AgHS (Aem2), Se substituting for S, 1 in 8 | r²SCANh | calculated largest spacing between adjacent energy levels near the Fermi level 2.737 eV | calculated highest occupied to lowest unoccupied eigenvalue gap 2.737 eV
bismuth niobate (C2/c, no. 15), substitutional molybdenum on the niobium site (Mo_Nb), 1 out of 4 | HSE06 (remark: doubtful) | calculated largest spacing between adjacent energy levels near the Fermi level 1.885 eV; vs observed: undoped BiNbO4 (phase not stated): band gap = 2.6 eV
magnesium cadmium sulfide (MgCdS₂) (R3m, no. 160), neutral sulfur monovacancy (V_S) (next to 4 Mg), periodic cell with 32 atoms | r2SCAN | calculated largest spacing between adjacent energy levels near the Fermi level 1.228 eV | calculated highest occupied to lowest unoccupied eigenvalue gap 1.228 eV
rubidium sodium beryllium fluoride (Rb₃NaBe₂F₈) (P-3m1, no. 164), substitutional lithium on the beryllium site (Li_Be), 12.5% Li doping | HSE06 | calculated largest spacing between adjacent energy levels near the Fermi level 6.005 eV | calculated highest occupied to lowest unoccupied eigenvalue gap 2.427 eV | cell spin magnetic moment 1 μ_B | largest atomic spin magnetic moment 0.602 μ_B
indium gallium aluminum phosphide (InGa₄Al₃P₈) (P-42m, no. 111) | LDA | calculated largest spacing between adjacent energy levels near the Fermi level 1.437 eV | calculated highest occupied to lowest unoccupied eigenvalue gap 1.437 eV
tantalum molybdenum rhenium sulfide (TaMoReS₆), neutral antisite molybdenum on the sulfur sublattice (Mo_S) (next to 1 Re and 2 Ta) in a sheet, periodic cell with 27 atoms | LDA | calculated largest spacing between adjacent energy levels near the Fermi level 0.337 eV | calculated highest occupied to lowest unoccupied eigenvalue gap 0.337 eV
wolframite indium niobate, substitutional lutetium on the niobium site (Lu_Nb), 12.5% Lu doping | DD-r²SCANH (remark: doubtful) | calculated largest spacing between adjacent energy levels near the Fermi level 2.770 eV
Al₅P₃Sb₂ (Imm2, no. 44), neutral native antimony interstitial (Sbᵢ), periodic cell with 50 atoms | r2SCAN | calculated largest spacing between adjacent energy levels near the Fermi level 0.665 eV | calculated highest occupied to lowest unoccupied eigenvalue gap 0.000 eV
aluminum vanadate (F-43m, no. 216), substitutional lead on the aluminum site (Pb_Al), 1 out of 8 | HSEsol | calculated largest spacing between adjacent energy levels near the Fermi level 2.443 eV | calculated highest occupied to lowest unoccupied eigenvalue gap 1.266 eV | cell spin magnetic moment 1 μ_B | largest atomic spin magnetic moment 0.166 μ_B
CdZnO2 (Cmmm) | HSE06 | calculated largest spacing between adjacent energy levels near the Fermi level 1.575 eV | calculated highest occupied to lowest unoccupied eigenvalue gap 1.575 eV
Cd₂SSe (P-1, no. 2), substitutional chlorine on the sulfur site (Cl_S) (site 1 of 2), 1 out of 9 | HSE06 | calculated largest spacing between adjacent energy levels near the Fermi level 0.687 eV | calculated highest occupied to lowest unoccupied eigenvalue gap 0.000 eV
MgZrTiO5 (Cmc21), Sc substituting for Ti, 1 in 6 | PBEsol | calculated largest spacing between adjacent energy levels near the Fermi level 3.040 eV | calculated highest occupied to lowest unoccupied eigenvalue gap 0.184 eV
gallium aluminum nitride (GaAl₇N₈) (Amm2, no. 38) | DD-r²SCANH | calculated largest spacing between adjacent energy levels near the Fermi level 5.211 eV | calculated highest occupied to lowest unoccupied eigenvalue gap 5.211 eV
InAlN2 (Cm), neutral In vacancy (site 3 of 3), 32-atom cell | HSE12 (remark: doubtful: the moment doesn't fit the electron count, so bands are partly filled on this k-mesh) | calculated largest spacing between adjacent energy levels near the Fermi level 0.626 eV | calculated highest occupied to lowest unoccupied eigenvalue gap 0.000 eV | cell spin magnetic moment 2 μ_B | largest atomic spin magnetic moment 0.593 μ_B; vs observed: Al0.5In0.5N (alloy, wurtzite, P63mc): optical gap = 2.56 eV (film, sputtered on sapphire, degenerate n-type 10^20-10^21 cm-3, Burstein-Moss shifted)
Mg₃Zn₅Se₄Te₄ (Pm, no. 6), substitutional bromine on the tellurium site (Br_Te) (site 3 of 4), 1 out of 8 | HSE06 | calculated largest spacing between adjacent energy levels near the Fermi level 1.912 eV | calculated highest occupied to lowest unoccupied eigenvalue gap 0.000 eV
AgNCO (P2₁/m, no. 11), substitutional sulfur on the oxygen site (S_O), 1 out of 8 | HSE06+D3(BJ) | calculated largest spacing between adjacent energy levels near the Fermi level 2.691 eV | calculated highest occupied to lowest unoccupied eigenvalue gap 2.691 eV
potassium lithium tantalum oxide (KLi₃Ta₄O₁₂) (Im-3, no. 204), substitutional germanium on the tantalum site (Ge_Ta), 1 out of 8 | HSE06 | calculated largest spacing between adjacent energy levels near the Fermi level 3.997 eV | calculated highest occupied to lowest unoccupied eigenvalue gap 0.000 eV | cell spin magnetic moment 1 μ_B | largest atomic spin magnetic moment 0.140 μ_B
spinel Sc₂ZnO₄, substitutional indium on the scandium site (In_Sc), 1 out of 8 | DD-r²SCANH | calculated largest spacing between adjacent energy levels near the Fermi level 5.909 eV | calculated highest occupied to lowest unoccupied eigenvalue gap 5.909 eV
KN₂O₂SF₅ (P2₁/m, no. 11), substitutional phosphorus on the nitrogen site (P_N) (2-fold site), 1 out of 8 | DD-RSH-CAM | calculated largest spacing between adjacent energy levels near the Fermi level 6.168 eV | calculated highest occupied to lowest unoccupied eigenvalue gap 6.168 eV
HfSnGe2O8 (C2/m), neutral O vacancy (next to 1 Ge, 1 Hf and 1 Sn), 36-atom cell | DD-RSH-CAM | calculated largest spacing between adjacent energy levels near the Fermi level 3.865 eV | calculated highest occupied to lowest unoccupied eigenvalue gap 3.865 eV
aluminum tetraoxycarbide (Cmc2₁, no. 36), substitutional silver on the aluminum site (Ag_Al) (site 1 of 3), 1 out of 24 | GW (G0W0@HSE06) (remark: doubtful) | calculated largest spacing between adjacent energy levels near the Fermi level 2.877 eV
sodium silver thallium fluoride (Na₂AgTlF₆) (R3, no. 146), neutral antisite thallium on the silver sublattice (Tl_Ag), periodic cell with 40 atoms | evGW@r²SCAN | calculated largest spacing between adjacent energy levels near the Fermi level 6.038 eV | calculated highest occupied to lowest unoccupied eigenvalue gap 6.038 eV
silver cadmium gallium telluride (AgCd₂GaTe₄) (I-42m, no. 121), substitutional lead on the gallium site (Pb_Ga), 1 out of 4 | HSE06 | calculated largest spacing between adjacent energy levels near the Fermi level 0.430 eV | calculated highest occupied to lowest unoccupied eigenvalue gap 0.000 eV
zirconium lead oxide (Zr₃PbO₈) (I-42m, no. 121), neutral oxygen monovacancy (V_O) (3-fold site), periodic cell with 24 atoms | HSE06 | calculated largest spacing between adjacent energy levels near the Fermi level 2.287 eV | calculated highest occupied to lowest unoccupied eigenvalue gap 2.287 eV
AgIn₃As₂Te₂ (P-4m2, no. 115), substitutional thallium on the indium site (Tl_In) (next to 2 As and 2 Te), 1 out of 12 | HSE06 | calculated largest spacing between adjacent energy levels near the Fermi level 0.376 eV | calculated highest occupied to lowest unoccupied eigenvalue gap 0.376 eV
LiCa2ReO6 (C2/m), neutral Re-on-Li antisite, 40-atom cell | LDA | calculated largest spacing between adjacent energy levels near the Fermi level 1.367 eV | calculated highest occupied to lowest unoccupied eigenvalue gap 0.000 eV
Li6PO5Br (F-43m), neutral O interstitial, 52-atom cell | PBE0-1/3 | calculated largest spacing between adjacent energy levels near the Fermi level 4.876 eV | calculated highest occupied to lowest unoccupied eigenvalue gap 3.674 eV | cell spin magnetic moment 2 μ_B | largest atomic spin magnetic moment 1.416 μ_B
sodium hexafluoroaluminate (P2₁/c, no. 14) | r²SCAN+D3(BJ) | calculated largest spacing between adjacent energy levels near the Fermi level 8.094 eV | calculated highest occupied to lowest unoccupied eigenvalue gap 8.094 eV
cesium rubidium gallium fluoride (Cs₂RbGaF₆) (Fm-3m, no. 225), neutral antisite rubidium on the cesium sublattice (Rb_Cs), periodic cell with 40 atoms | DSH | calculated largest spacing between adjacent energy levels near the Fermi level 12.22 eV | calculated highest occupied to lowest unoccupied eigenvalue gap 12.22 eV
Al8N7P (Cm), Se substituting for N (site 1 of 7), 1 in 14 | mBJ | calculated largest spacing between adjacent energy levels near the Fermi level 0.525 eV | calculated highest occupied to lowest unoccupied eigenvalue gap 0.000 eV
MgSnO2 (Pmm2) | vdW-DF3-opt1 | calculated largest spacing between adjacent energy levels near the Fermi level 1.250 eV | calculated highest occupied to lowest unoccupied eigenvalue gap 1.250 eV
LiB₆C (Amm2, no. 38), substitutional beryllium on the lithium site (Be_Li), 1 out of 8 | DD-r²SCANH | calculated largest spacing between adjacent energy levels near the Fermi level 1.083 eV | calculated highest occupied to lowest unoccupied eigenvalue gap 0.000 eV